## OF2 [Imm2, orthorhombic], (011) surface
r²SCAN+rVV10 results
surface energy σ: 0.09 J m-2

## Bi2ZrTiO7 (bismuth zirconium titanium oxide) [P41, tetragonal], (100) surface
DFT (r2SCAN) results
surface energy σ: 0.82 J m-2

## Fe2CoAl intermetallic [Immm, orthorhombic], (112) surface
DFT (r2SCAN) results
surface energy σ: 2.26 J m-2

## Ga2OF4 [P21/c, monoclinic], (001) surface
DFT (r2SCAN) results
surface energy σ: 0.48 J m-2

## Na2(N3)Cl [R-3m, rhombohedral], (11-20) surface
r²SCAN+rVV10 results
surface energy σ: 0.33 J m-2

## OsPt7BeSi3 (osmium platinum beryllium silicide) [R3m, rhombohedral], (01-15) surface
DFT (r2SCAN) results
surface energy σ: 1.97 J m-2

## NaCuO (sodium copper oxide) [Cmme, orthorhombic], (100) surface
DFT (r2SCAN) results
remark: may be polar
surface energy σ: 1.24 J m-2

## Y4Be4Al3Si (yttrium beryllium aluminum silicide) [P-6m2, hexagonal], (11-21) surface
DFT (r2SCAN) results
surface energy σ: 1.51 J m-2

## LiFePtO4 (lithium iron platinum oxide) [Imma, orthorhombic], (101) surface
DFT (r2SCAN) results
remark: may be polar
surface energy σ: 1.32 J m-2

## Cu2Ta4O11 (copper tantalum oxide) [C2/c, monoclinic], (10-1) surface
r²SCAN+U results
surface energy σ: 1.24 J m-2

## Cd2In6Sn2AsP9 [P1], (01-3) surface
r²SCAN+rVV10 results
surface energy σ: 0.84 J m-2

## Ta3W4B2 (tantalum tungsten boride) [Cmmm, orthorhombic], (151) surface
DFT (r2SCAN) results
surface energy σ: 3.68 J m-2